DFT results

Calculations on Au3Zn [Cmce, orthorhombic] (r2SCAN structure, axes c < b < a) with DFT-HSE06 yield a resistivity–mean free path product for transport along a, constant-λ approximation of 23.4 ×10⁻¹⁶ Ω m², a ρ₀λ product along b (constant mean free path approximation) of 19.0 ×10⁻¹⁶ Ω m², a product of bulk resistivity and electron mean free path for current along c, with constant mean free path of 19.7 ×10⁻¹⁶ Ω m² and a resistivity × mean free path (constant MFP, based on direction-averaged conductivity) of 20.5 ×10⁻¹⁶ Ω m².

With HSE06 on r2SCAN geometries, we obtain for an O atom (bonded to 2 In and 1 Ga at 1.90 to 2.09 Å) in amorphous InGaZnO4 (defect-free, quenched sample 4) (remark: such values missed their lab check; a learned potential made the glass) a C_Q(¹⁷O) of 3.73 MHz.